bare TiO2 anatase (101), reaction SiH2Cl2 → SiH2Cl* + Cl* (dissociative adsorption), lateral cell size 1.16 nm² | transition-state theory on RPBE//r2SCAN+rVV10 (remark: r2SCAN+rVV10 missed its lab check on barriers; other bonds change too) | log10 of the barrier-crossing rate in s⁻¹ per vacant site from the gas phase at 200 °C and 1 Torr: -5.2 | log10 of the barrier-crossing rate in s⁻¹ per vacant site from the gas phase at 300 °C and 1 Torr: -4.0 | log10 of the barrier-crossing rate in s⁻¹ per vacant site from the gas phase at 400 °C and 1 Torr: -3.2
reactant complex of the gas-phase ligand exchange Ru(dmpd)2 + AlCl3 → Ru(dmpd)Cl + Al(dmpd)Cl2, singlet; dmpd: 2,4-dimethylpentadienyl | PBE0-D3(BJ)//ωB97X-D3(BJ) (remark: not checked against measurements) | relative enthalpy ΔH at 298 K (isolated reactants taken as zero): -95.3 kJ/mol